{"formula": "SiMe3Cl adsorbed on hydroxylated monoclinic HfO2(-111), with 2.3 terminal OH, 2.3 bridging OH and 2.3 H2O per nm²", "case": "coverage 0.76 per nm², intact", "xc": "RPA@PBEsol//r2SCAN+rVV10", "remark": "not checked against measurements", "E_ads (negative for stable adsorption) [eV]": -0.48}
{"formula": "non-crystalline Ga2O3", "case": "O atom (bonded to 3 Ga; to 4 Ga without the defect; 3.76 Å from the defect) at an O vacancy (charge 0; the missing O was bonded to 3 Ga; nearest metals Ga at 1.7 Å, Ga at 1.9 Å, Ga at 3.1 Å, Ga at 3.2 Å and Ga at 3.7 Å)", "xc": "r2SCAN", "remark": "not checked against measurements; a learned potential made the glass; includes a lasting rearrangement of the glass; with the core hole its sign may differ", "initial-state contribution to the O 1s binding energy shift from the average over O atoms in the defect-free film [eV]": 0.54, "initial-state O 1s core-level binding energy shift relative to the same atom in the defect-free structure [eV]": -0.12}
{"formula": "acetylacetone (enol) adsorbed on bare TiN(111), ending in Ti", "case": "coverage 1.08 per nm², intact", "xc": "vdW-DF2", "remark": "at best metastable, as a reacted form is lower in r2SCAN+rVV10", "shortest bond length between an O atom of the adsorbate and an Ti atom of the surface [angstrom]": 2.10}
{"formula": "bare Ru(0001)", "case": "reaction Mo(cht)(CO)3 → C10H7MoO3* + H* (by C-H scission; Mo(cht)(CO)3 = tricarbonyl(cycloheptatriene)molybdenum), 1.01 nm² cell", "xc": "rev-vdW-DF2//r2SCAN+rVV10", "remark": "not checked against measurements; other bonds change too", "reaction energy from the separated reactants to the adsorbed products, with the surface annealed [eV]": -4.34}
{"formula": "alpha-Al2O3", "sg": "R-3c", "case": "Zn on the Al site, charge +1, spin 1, about C3 symmetry, nucleus: O with 4 Al at 1.86 to 1.99 Å, 3.81 Å from the atom with the most spin, mean of 3 alike", "xc": "HSE06", "smallest-magnitude principal value of the ¹⁷O hyperfine tensor [MHz]": 0.10, "¹⁷O A-tensor eigenvalue of intermediate magnitude [MHz]": 0.21, "principal component of A(¹⁷O) with the largest absolute value [MHz]": -5.20, "A_iso^core(¹⁷O) [MHz]": 1.44}
{"formula": "gaseous TaBr5 in the saturated vapor over solid Ta2Br10", "case": "molecular crystal, space group C2/m, 3 formula units per primitive cell", "xc": "rev-vdW-DF2", "remark": "this method missed its lab check on differences between like compounds; melting and decomposition are ignored; this functional's sublimation energies depend on the pseudopotentials", "mole fraction at T(P_vap = 1 Torr)": 1}
{"formula": "TaSi2", "sg": "P6222", "case": "Mg on Ta's site, rich limits set by the pure elements or spontaneous vacancies, ignoring other compounds", "xc": "optB86b-vdW on r2SCAN geometries", "remark": "not checked against measurements", "heat of solution of bulk magnesium at the Ta-rich limit [eV]": 2.49, "heat of solution of bulk magnesium at the Si-rich limit [eV]": 1.13}
{"formula": "otherwise H-covered GaN(0001), with one Sc atom in the nearest like top site that isn't bonded to the site", "case": "reaction NH3(g) + CH3* → NH2* + CH4(g) (exchange with a surface group; the molecule's H atom bonds to the surface group's C atom, and the rest of the molecule stays on the surface) at a surface Ga atom, H on three top atoms in four, a neighbouring Ga bears H, 1.05 nm² cell", "xc": "HSE06-D3(BJ)//r2SCAN+rVV10", "remark": "not checked against measurements; the surface rearranged as it relaxed", "adsorption energy before reaction (negative if bound) [eV]": -1.17, "ΔE_rxn from the separated reactants to the separated products [eV]": 0.18, "ΔE_rxn from the separated reactants to the adsorbed products, prior to desorption [eV]": 0.27}
{"formula": "fluorinated (111) facet of bixbyite In2O3 carrying 3.4 F per square nanometre", "case": "reaction In* + 3 F* + NH3(g) → In vacancy + InF3(NH3)(g) at a top In atom (originally bonded to 3 O and 3 F), 1.78 nm² cell", "xc": "HSE06-D3(BJ)//r2SCAN+rVV10", "remark": "not checked against measurements", "ΔE_overall per atom removed [eV]": 4.68}
{"formula": "Ti2N", "sg": "P42/mnm", "case": "interstitial O diffusion", "xc": "r2SCAN", "remark": "not checked against measurements", "Em (3D diffusion, without ZPE) [eV]": 3.01, "3D migration energy barrier Em with zero-point correction [eV]": 3.00}
{"formula": "diamond cubic Si", "case": "complex of a substitutional Pt impurity and C in an interstitial position, charge -1, spin 1/2, about Cs symmetry, nucleus: Si with 4 Si at 2.34 to 2.36 Å, 3.24 Å from the atom with the most spin, mean of 2 alike", "xc": "HSE06", "spin density integrated over the atom's Voronoi cell [electrons]": 0.032, "s contribution to the site's PAW-sphere spin magnetisation [electrons]": 0.004, "net p-electron spin within the atom's projector augmented-wave sphere [electrons]": 0.011, "atomic d spin population ρd (PAW sphere) [electrons]": 0.001}
{"formula": "reaction Ir(cod)* → Ir(cyclo[CCH2CH2CHCHCH2CH2CH])* + H* on Ir(211)", "case": "cod: 1,5-cyclooctadiene", "xc": "optB88-vdW//rev-vdW-DF2", "remark": "this method puts whole depositions too far uphill", "reaction energy with each species adsorbed separately [eV]": -0.53}
{"formula": "indium zinc oxide (amorphous, 1 In per 5 Zn)", "case": "O atom (of a hydroxyl; neighbours Zn at 1.98 Å (which has 3 O), Zn at 2.06 Å (5 O), In at 2.27 Å (7 O); H at 0.972 Å; 0.97 Å from the defect) at interstitial H (charge -1; as a hydroxyl; nearest metals Zn at 2.4 Å, Zn at 2.5 Å, Zn at 2.5 Å, Zn at 2.5 Å and Zn at 2.6 Å)", "xc": "HSE06 ΔSCF on r2SCAN geometries", "remark": "a learned potential made the glass; it may ionize in a larger cell; metals trap two of the electrons, and in HSE06 such forms are almost never as stable as charge +1; without the cell's charged background, about 0.2 eV higher per unit of positive charge", "O 1s chemical shift in binding energy, referenced to the average of all O sites in the defect-free film [eV]": 1.28}
{"formula": "the aqueous cleavage of the Ge-H bond of GeH2(GeH3)-H (a cluster model of germanium) by OH⁻", "case": "3 further explicit waters, etchant at 1 mol/L, direct path with no adduct", "xc": "ωB97M-V/C-PCM//B3LYP-D4", "remark": "this method missed its lab check; the change with temperature is unreliable; rough, as its top isn't a saddle; ωB97M-V's barriers for Ge and SiGe are far above those from measured etch rates", "base-10 logarithm of the per-bond Eyring rate in s⁻¹ at 80 °C and an etchant concentration of 1 mol L⁻¹": -6.6}
{"formula": "CoSi2", "case": "close-packed ledge of type A, with a fourfold microfacet, on (111)-oriented surfaces, fluorite structure, unreconstructed, terrace ending in a whole Si-Co-Si layer, one layer high, from the vicinal (223) surface with terraces 15.2 Å wide, third lowest-energy edge termination in PBEsol at midway chemical potentials, whose least coordinated atom is Co with 4 neighbours, with 1 fewer Si atom per period than the crystal and its terraces would have", "xc": "LDA on rescaled PBEsol geometries", "remark": "such dipoles came out smaller than the few measured ones", "step dipole moment per repeat unit (positive when it reduces the work function) [D]": 0.528}
{"formula": "AlN(0001), with OH on three in four of the top Al atoms and H2O on the rest", "case": "Cl atom (no bond to the surface; accepting 3 H bonds from O) of reacted HfCl4 (split into Cl3Hf (on O) and Cl (with no bond to the surface)), coverage 1.00 per nm²", "xc": "PBEsol ΔSCF on r2SCAN+rVV10 geometries", "remark": "its lab check passed, but had no case like this; the slab has an unscreened polarization field; the surface is metastable, as it has a lower form; the slab's own field lowers the top's lines by roughly 0.55 eV against the substrate's; other products may be lower", "Cl 2p3/2 core ionization energy (relative to the vacuum level of the surface with no adsorbate, calibrated using one experimental peak) [eV]": 202.25}
{"formula": "amorphous SiO2 bearing 4.1 OH groups per square nanometer", "case": "Ta atom (in Cl2Ta; bonded to 2 Cl, and to 3 O of the surface) of the adsorbed product of the step O-H* + (O)2TaCl3* → (O)3TaCl2* + HCl (earlier: TaCl5 binds at O-H and loses Cl as HCl, then the grafted group loses Cl as HCl to another O-H), coverage 0.69 per nm²", "xc": "HSE06 ΔSCF on r2SCAN+rVV10 geometries", "remark": "its lab check passed, but had no case like this; one small patch, and a learned potential made the glass; the surface is metastable, as it has a lower form; its calibration, in a metal, may not carry over; the product may have lower forms; less sure for a transition metal in a compound", "Ta 4f7/2 core ionization energy (relative to the vacuum level of the surface with no adsorbate, calibrated using one experimental peak) [eV]": 33.35}
{"formula": "an isolated pair of neutral B and Pd atoms", "case": "lowest electronic state found, spin-unrestricted", "xc": "scalar-relativistic r2SCAN", "net number of unpaired spins at a separation of 0.4 Å": 1, "net number of unpaired spins at a separation of 0.45 Å": 1, "net number of unpaired spins at a separation of 0.5 Å": 1, "net number of unpaired spins at a separation of 0.6 Å": 1, "net number of unpaired spins at a separation of 0.7 Å": 1, "net number of unpaired spins at a separation of 0.8 Å": 1}
{"formula": "the gas-phase reaction SiMe3(NEt2) → SiMe3 + NEt2", "xc": "CCSD(T)//PBE0-D3(BJ)", "remark": "not checked against measurements", "BDE at 298 K [kJ mol⁻¹]": 396.8}
{"formula": "AuAl", "sg": "P21/m", "case": "off-center O on Au's site, the 2e Au site whose nearest neighbor is Al at 2.61 Å, cell with β = 92°", "xc": "RPBE + defect scattering theory", "remark": "not checked against measurements", "direction-averaged residual resistivity per atomic percent in the dilute limit [μΩ cm per at.%]": 17.1}
{"formula": "Mo5Si3", "sg": "I4/mcm", "case": "Mo on Si's site paired with one Si vacancy", "xc": "r2SCAN", "remark": "this method missed its lab check on diffusion in compounds", "activation energy for migration along [001] [eV]": 3.72, "activation energy for diffusion along c (formation + migration), stoichiometric crystal at 300 °C [eV]": 6.31, "diffusion barrier along [001] with the lowest metastable state along the pathway as the energy zero [eV]": 3.10}
{"formula": "the aqueous cleavage of the Si-Si bond of Si(SiH3)2F-SiH3 (a cluster model of silicon) by HF", "case": "3 further explicit waters, etchant at 1 mol/L, associative path", "xc": "r2SCAN-D4/SMD//B3LYP-D4", "remark": "this method missed its lab check; in ωB97M-V/SMD it lies below a neighboring minimum, so is no barrier from that side", "Gibbs free energy of the first transition state (Si-F bond formation and H transfer) relative to the separated reactants at 25 °C [kJ mol⁻¹]": 27.5}
{"formula": "uncharged aqueous species [Cu(C3H4N2)(OH)]", "case": "linear, singlet, ligand bound by 1 ring N, protonated at ring N; ligand, in any protonation state: pyrazole", "xc": "B3LYP-D4/C-PCM with 12 explicit outer waters", "average distance from copper to the nitrogen donor in the ligand's ring [angstrom]": 1.883, "average Cu–OH bond length [angstrom]": 1.854, "number of solute–outer water hydrogen bonds with the solute as donor": 1, "number of H-bonds accepted from outer-shell waters": 2}
{"formula": "glassy TiO2", "case": "one Ar atom, at one cell's bottleneck, in a ring of 5 Ti and 5 O atoms, centred 1.36 Å from the nearest atom of the undisturbed glass, closest contact Ar to O 2.40 Å, at the transition state", "xc": "r2SCAN+rVV10", "remark": "a learned potential made the glass", "net charge on the Ar atom by Bader partitioning [e]": -0.03, "largest single-atom displacement of the glass network [angstrom]": 1.34, "E_strain (glass) [eV]": 1.86}